| Compound | Space group | Case | Theory | Substitution energy [eV] |
|---|---|---|---|---|
| Li2BeSiTe4 | I-4 | Co substituting for Li (site 1 of 2), 1 in 8 | PBEsol | 2.8 |
| Sr2LaRh4Sb3 | C222 | Ni replacing Rh (site 1 of 3), 1 out of 12 | PBEsol | 0.5 |